DFT results

| Compound | Space group | System | Method | Result |
|---|---|---|---|---|
| HfZrO4 | Pmmn | +1% uniaxial strain along [010] | HSE06@PBE | calculated bandgap energy 6.17 eV |
| Mo3AlC2 MAX phase | - | +2.4% biaxial strain in the (0001) plane | r²SCAN | lattice parameter a 3.122 Å; lattice parameter c 18.14 Å; mass density 7.348 g/cm3; mean distance to the closest neighbouring atom 2.239 Å; shortest Mo–neighbor distance in the first coordination shell 2.098 Å; longest Mo–X distance (X = first-shell neighbor) 2.215 Å |